formula, symmetry, functional, remark, formation energy from the elements [eV atom⁻¹]
Zr-Cr-Mn-Fe compound Zr₂CrMnFe₂, "Cmcm, no. 63", r2SCAN, doubtful, -0.07
Hf₄SnBN₄, "I4/m, no. 87", vdW-DF2, -, -1.13
cesium rhodium fluoride Cs₂RhF₆, "P3̄m1, no. 164", SevenNet-l3i5 (machine-learned potential), -, -2.26
iridium platinum silicide IrPtSi₂, "Pmc2₁, no. 26", TM, -, -0.78
hafnium tin platinum selenide HfSnPt₂Se₈, "P2/m, no. 10", rev-vdW-DF2, -, -0.57
antiperovskite Ca₃SnO, -, mBEEF, -, -1.72
TaPtS₂Te₂, "P2/m, no. 10", rev-vdW-DF2, -, -0.47
HfTi2Te6, P-31c, HSE06+D3(BJ), doubtful: it includes the strain energy of another functional's geometry, -0.84
V-Fe compound VFe₂, "I4/mmm, no. 139", OFR2, doubtful, -0.15
Ti-Nb-Cd compound TiNb₂Cd, "P4₂/mmc, no. 131", HSE06, -, 0.15
Li-Nb-Ir-Al compound LiNbIrAl, "P4₂22, no. 93", r2SCAN, -, -0.37
C₄H₆Cl₁₀Sn₄, "P1̄, no. 2", rVV10, -, -0.57